First-principles data

When tetragonal GaVOs2 (I4/mmm, No. 139) is calculated with r2SCAN, the formation energy is -0.30 eV per atom.